| Crystal | System | Functional | Remark | Result |
|---|---|---|---|---|
| OH-functionalized amorphous SiO2 at 4.1 OH/nm² | etch step (*O)3Si(OH) + H2O(g) + H2O(g) → (*O)2Si(OH)2 + *OH + H2O(g) (H2O breaking the Si-O back bond, with a second H2O as the proton's relay), at the silicon atom originally bound to oxygen at 1.60, 1.63, 1.64 and 1.64 Å, with the 1.64 Å bond being cleaved, 1.45 nm² slab model | HSE06-D3(BJ)//r²SCAN+rVV10 with a ωB97M-V cluster correction | r2SCAN+rVV10 missed its lab check on barriers; a higher saddle may lie on the way; one patch of a glass that a learned potential made; one site of one small amorphous model; the surface is metastable, as it has a lower form | activation barrier (from the adsorbed state) 1.59 eV; transition-state energy (relative to the separated reactants) 0.28 eV; reverse barrier (from the adsorbed products) 1.09 eV |
| Cl-covered Ge(110) | reaction H(g) + Cl* → HCl(g) (abstraction by a radical) at a surface Ge atom, 1.36 nm² simulation cell | HSE06-D3(BJ)//r²SCAN+rVV10 with a ωB97M-V cluster correction | r2SCAN+rVV10 missed its lab check on barriers; includes the strain of a crowded layer | activation barrier (from the adsorbed state) 0.20 eV; transition-state energy (relative to the separated reactants) 0.23 eV |
| Si(001)-2x1:H containing one C atom in the subsurface position right below the reaction site | reaction BH3(g) + H* → BH2* + H2(g) (exchange with a surface group; the two bonds swap partners) at a surface Si atom, 2.36 nm² simulation cell | HSE06-D3(BJ)//r²SCAN+rVV10 | not checked against measurements; a barrierless path may exist; a higher saddle may lie on the way; the saddle covers only a later part of the step; the saddle may be that of another motion | activation barrier (from the start of the path) 0.49 eV; transition-state energy (relative to the separated reactants) -0.13 eV; reverse barrier (from the adsorbed products) 0.16 eV |
| Si(111) surface with each topmost Si atom bonded to one H atom | etch step (*Si)GeHCl2 + HF(g) → *SiH + GeHCl2F(g) (HF breaking the last Ge-Si back bond), lateral cell size: 1.15 nm² | HSE06-D3(BJ)//r²SCAN+rVV10 with a ωB97M-V cluster correction | r2SCAN+rVV10 missed its lab check on barriers | activation barrier (from the adsorbed state) 2.31 eV; transition-state energy (relative to the separated reactants) 2.07 eV; reverse barrier (from the adsorbed products) 2.23 eV |